## NiPd6Cu (space group C2/m)
r2SCAN results
formation energy per atom: -0.02 eV atom⁻¹

## K3Ca2SnCl9 (space group P-3m1)
r²SCAN+rVV10 results
volume: 31.5 Å^3/atom

## PbLa2F8 (space group C2/m)
r2SCAN results
volume: 14.4 Å^3/atom

## La2Zn4AlGe3 (space group P-4m2)
r2SCAN results
single-crystal elastic constant C11: 115 GPa
single-crystal elastic constant C12: 52.0 GPa
single-crystal elastic constant C13: 64.3 GPa
single-crystal elastic constant C33: 124 GPa
single-crystal elastic constant C44: 52.6 GPa
single-crystal elastic constant C66: 43.3 GPa

## Cu2PdSe4 (space group Imma)
r2SCAN results
density of electronic states at ε_F: 0.59 per eV per atom

## BaRh4As12 (space group Im-3)
r2SCAN results
spectral reflectance R(λ) at 450 nm: 50 %
spectral reflectance R(λ) at 550 nm: 49 %
spectral reflectance R(λ) at 633 nm: 43 %
spectral reflectance R(λ) at 650 nm: 42 %

## Ni9Ge2Si (space group P4/mmm)
r2SCAN results
mean Bader charge on nickel atoms: -0.10 e
mean Bader charge on germanium atoms: 0.23 e
mean Bader charge on silicon atoms: 0.46 e

## Fe2CoAl (space group F-43m)
r²SCAN + spin-orbit coupling results
m_orb(Co) for M ∥ a: 0.069 μB
m_orb(Al) for M ∥ a: 0.002 μB

## VIrSi (space group F-43m)
r2SCAN results
m_e*: 0.42 m_e

## La2RhPt7P (space group Amm2)
r2SCAN results
ε_2 at 0.5 eV excluding the intraband (Drude) term: 55
ε_2 at 0.75 eV excluding the intraband (Drude) term: 41
ε_2 at 1 eV excluding the intraband (Drude) term: 40
ε_2 at 1.25 eV excluding the intraband (Drude) term: 40
ε_2 at 1.5 eV excluding the intraband (Drude) term: 35
ε_2 at 2 eV excluding the intraband (Drude) term: 25

## MgRuPtGa (space group F-43m)
r2SCAN results
intraband plasma frequency: 6.00 eV
Fermi velocity v_F (rms): 8.18 ×10⁵ m/s
ρλ: 11.2 ×10⁻¹⁶ Ω m²

## Nb2VCo3 (space group P6_3/mmc)
r2SCAN results
local magnetic moment on Nb: 0.12 μB
local magnetic moment on V: -0.23 μB

## CaHgF5 (space group C2/c)
r2SCAN results
mean atomic spin moment of mercury including its induced spin density: 1 μB

## Pd12Cu6Se (space group R-3)
r2SCAN results
shortest Pd–Pd distance: 2.64 Å
shortest Pd–Cu bond length: 2.65 Å
shortest Pd–Se bond length: 2.75 Å

## IrTe5 (space group C2/m)
r²SCAN+rVV10 results
lightness (L*): 83
CIE 1976 a* coordinate: -1
b* (CIELAB color): 4
chroma in the CIE L*a*b* colour space: 4

## Ba2Al7Si (space group P-4m2)
r2SCAN results
ε_2 at 3 eV excluding the intraband (Drude) term: 17
ε_2 at 5 eV excluding the intraband (Drude) term: 4.4

## Ba2CuZrS5 (space group Cmc21)
r²SCAN+rVV10 results
mean Bader charge on barium atoms: 1.47 e
mean Bader charge on copper atoms: 0.59 e
mean Bader charge on zirconium atoms: 2.20 e
mean Bader charge on sulfur atoms: -1.15 e

## PuNi (space group Cmcm)
r2SCAN results
volume: 19.6 Å^3/atom

## C11H13ON4Cl (space group P1)
r²SCAN+rVV10 results
E_above_hull: 285 meV atom⁻¹
cohesive energy: 4.70 eV atom⁻¹
volumetric mass density: 1.52 g cm⁻³

## PbPtO2 (space group Imma)
HSE06 results
theoretical VBM–CBM gap: 0.88 eV

## SnSbO4 (space group I4_1md)
r2SCAN results
unscreened free-carrier plasma energy ħω_p: 1.85 eV
smallest eigenvalue of the unscreened plasma frequency tensor: 1.09 eV
ħω of the lowest plasmon: 1.65 eV
width Δ(ħω) of the transparency band above the plasmon: 0.25 eV
solar absorptance α_s (opaque): 71 %
T_vis of a 10 nm film: 73 %

## NbRu4Sn3 (space group I4/mmm)
r2SCAN results
mean atoms-in-molecules (AIM) basin volume for Nb: 13.0 Å^3
mean atoms-in-molecules (AIM) basin volume for Ru: 17.6 Å^3
mean atoms-in-molecules (AIM) basin volume for Sn: 15.6 Å^3

## PrNdCl3 (space group C2/m)
r²SCAN+rVV10 results
remark: 4f levels left out
theoretical VBM–CBM gap: 0.58 eV

## Ti5Ta2Nb5 (space group C2/m)
r2SCAN results
electric field gradient V_zz at Ta: 1.37 ×10²¹ V/m²
η_Q(Ta): 0.76
Ta quadrupolar coupling constant C_Q (absolute value): 105 MHz
highest NQR transition frequency for Ta: 21.1 MHz